First-principles data

cubic CoGe₂ in #225, (3 3 1) slab, no spin; DFT-PBEsol; work function 4.7 eV
tetragonal Na₂SrCoO₄ in #121; r2SCAN+U; volume 14 Å³/atom